First-principles data

Calculations on ZnO (wurtzite), Mn content 4.17% of cation sites (zero stress, one Zn46Mn2O48 special quasirandom structure (SQS)) with HSE06 (remark: not checked against measurements) yield an ε⊥(0) relative to c at fixed strain of 8.14 and a static dielectric constant along c at fixed strain of 9.07.

Calculations on wurtzite GaN co-doped with Sr (25% of cation sites) and Si (25% of cation sites) (zero stress, one Ga24Sr12Si12N48 special quasirandom structure (SQS)) with r²SCAN+rVV10 (remark: not checked against measurements) yield an ε⊥(0) relative to c at fixed strain of 12.72 and a static dielectric constant along c at fixed strain of 15.24.

With r²SCAN+rVV10, we obtain for wurtzite-type ZnO substituted with lithium on 4.17% of the cation sites and compensating oxygen vacancies on 2.08% of the oxygen sites (zero stress, one Zn46Li2O47 special quasirandom structure (SQS)) (remark: not checked against measurements) an ε⊥(0) relative to c at fixed strain of 8.55 and a static dielectric constant along c at fixed strain of 9.43.

With r²SCAN+rVV10, we obtain for wurtzite GaN co-doped with Mg (12.5% of cation sites) and W (4.17% of cation sites) (zero stress, one Ga40Mg6W2N48 special quasirandom structure (SQS)) (remark: not checked against measurements) an ε⊥(0) relative to c at fixed strain of 10.35 and a static dielectric constant along c at fixed strain of 12.01.

With HSE06, we obtain for wurtzite-type ZnO containing Ce at 2.08% of cation sites and charge-balancing cation vacancies at 2.08% of cation sites (zero stress, one Zn46CeO48 special quasirandom structure (SQS)) (remark: not checked against measurements) an ε⊥(0) relative to c at fixed strain of 9.17 and a static dielectric constant along c at fixed strain of 9.67.

Calculations on wurtzite GaN co-doped with Be (4.17% of cation sites) and Ge (4.17% of cation sites) (zero stress, one Ga44Be2Ge2N48 special quasirandom structure (SQS)) with r2SCAN (remark: not checked against measurements) yield an ε⊥(0) relative to c at fixed strain of 9.69 and a static dielectric constant along c at fixed strain of 10.72.